Simulation summary

When a 2D slab of thallium monoiodide (TlI) (biaxial strain ε∥ = +1%) is calculated with LDA, the lowest q = 0 optical phonon frequency ν_opt (minus sign if imaginary) is 20.12 1/cm.
When Ta2O5 (Cmmm) (-0.5% biaxial strain in the (001) plane) is calculated with PBEsol (remark: doubtful), the conduction-band effective mass is 0.39 m₀.
We ran PBEsol on hexagonal AlCu2O4Sc (P-6m2, hexagonal) (+3% (11-20) biaxial strain) and found that its atomic volume is 11.7 A^3/atom.
We ran PBE+D3(BJ) on HfSSe (Pm) (-1.5% biaxial strain in the (001) plane) (remark: doubtful: the gap is so narrow that the bands may be crossed or inverted) and found that its calculated min. direct gap is 0.149 eV.